Calculated properties

compound  symmetry  system  functional  remark  highest optical phonon frequency at Γ [1/cm]
tetragonal Ni-Al compound Ni2Al  I4/mcm  at 8 gigapascals  CHGNet 0.3.0 (machine-learned potential)  without LO-TO splitting  606
monoclinic Sr2Ca2Mg2AsP3  Cm  [001]–[010] shear strain: +2.25%  HSE06  without LO-TO splitting  344